Calculated properties

Formula  Space group  System  observed  Method  Remark  Result
monoclinic Sc5Pd  C2/m  -  -  r²SCAN  -  calculated band gap 0.0 eV
cotunnite (lead dichloride)  -  under 2 GPa  PbCl2 (orthorhombic, Pnma) at ambient pressure: band gap 4.86 eV (5 K, from n=1 and n=2 excitons, assumed hydrogenic, exciton series)  DD-r²SCANH  -  calculated smallest direct gap 5.632 eV
rhombohedral Tl3PS3  R3m  -  -  GLLB-SC  -  hole mass (harmonic mean over directions) 0.768 m_e
triclinic Ga4AlAs2N3  P1  -  -  r²SCAN  -  density 5.545 g/cm³; mean distance to the nearest neighbour 2.050 Å; lattice constant a 4.933 Å; lattice constant b 5.970 Å; lattice constant c 6.058 Å; mean distance from N to its 4 nearest neighbours 1.996 Å
rhombohedral CsCu2BiCl6  R-3  -3% strain along the [0001] axis, no transverse cell relaxation  -  r²SCAN  -  mean distance to the nearest neighbour 2.385 Å; shortest distance from Cu to its first shell of neighbours 2.215 Å; longest distance from Cu to its first shell of neighbours 2.215 Å
tetragonal ordered Hf0.5Ti0.5Li  P4mm  -  -  r²SCAN  -  resistivity from phonons at 300 K (in the basal plane) 38.76 μΩ cm; resistivity from phonons at 300 K (along c) 37.13 μΩ cm; electron-phonon coupling constant λ 0.440; electrons' mean free path at 300 K 5.381 nm
rhombohedral CdInPSe  R3m  -  -  r²SCAN  -  volume 27 Å³/atom
trigonal BaBiAsO6  P312  -  -  PBEsol  -  bulk modulus 91 GPa
tetragonal Ti5MoSi2  P-4m2  -  -  r²SCAN  -  density of states within about 0.2 eV of the Fermi level 1.308 states/eV per atom
SnSi5  Imm2  -  -  PBEsol  -  longest distance from Sn to its first shell of neighbours 2.590 Å
monoclinic Ti2Mo2C3  C2/m  +0.75% isotropic strain within the (001) plane  -  r²SCAN  -  lowest optical phonon at the zone centre (negative if imaginary) 181.8 cm⁻¹
MnNi4  I4/m  -  -  MACE-MPA-0 (machine-learned potential)  -  formation energy -0.1 eV/atom
monoclinic Ca2Zr3O8  C2/m  -  -  LDA  -  volume 14 Å³/atom
trigonal Hf2N2S  P-3m1  -  -  PET-MAD-S 1.6 (machine-learned potential)  -  volume 14 Å³/atom
Na2Au2SnPbO4  C2  -  -  PBEsol  -  lowest optical phonon at the zone centre (negative if imaginary) 38.47 cm⁻¹
orthorhombic RhAl (rhodium aluminide)  Cmme  -  -  HSE06  -  volume 14 Å³/atom
AlTe  Fm-3m  +0.75% uniaxial strain along [001]  -  SCAN  -  calculated band gap 0.0 eV
trigonal ordered ZnS0.25Te0.75  P3m1  -  -  Stillinger-Weber (force field)  -  bulk modulus 75 GPa
hexagonal BaZnOTe  P63mc  -  -  LDA  -  hole mass (harmonic mean over directions) 0.316 m_e
orthorhombic YZn2GaAl  Imm2  -  -  PBEsol  without LO-TO splitting  highest zone-center phonon frequency 284 cm-1
trigonal InB5P3Sb3  P3m1  -  -  r²SCAN+rVV10  -  density of states within about 0.4 eV of the Fermi level 0.137 states/eV per atom
hexagonal Ti2InO  P63/mmc  -  -  r²SCAN  without LO-TO splitting  highest zone-center phonon frequency 457 cm-1
Au4H4SeS3  Cm  -  -  evGW0@r²SCAN  doubtful: the step to a band edge, which was taken from another method's bands, may not hold here  calculated band gap 3.0 eV
rhombohedral BaCuGa2  R-3m  -  -  PBEsol  -  elastic Debye temperature 248.2 K